Computed values

Formula  Symmetry  Theory  Energy of formation [eV per atom]
Sn₂InCd₄Li₈SbTe₁₆  Pm, #6  DFT-r2SCAN  -0.65
TaVO4  I41md  r²SCAN+U  -2.96
Na15Al17Se32  P1  DFT-r2SCAN  -1.18
Ti₃HfSr₄O₁₂  I4₁/a, #88  DFT-HSE06  -3.31
AlCo₂Si  Fm-3m, #225  DFT-r2SCAN  -0.52
NiCa₂F₆  P-3, #147  r²SCAN+U+rVV10  -3.58
Cu₄YSr  C2/m, #12  DFT-r2SCAN  -0.11
Sc₈CN₃  R-3m, #166  DFT-r2SCAN  -1.22
MgThAsN  P4/nmm, #129  DFT-r2SCAN  -1.49
AgLiSe  F-43m, #216  DFT-r2SCAN  -0.76
InCdO₂  R-3m, #166  DFT-r2SCAN  -1.22
Be₇Mg₅La₆P₆N₂₄  P1, #1  DFT-HSE06  -1.13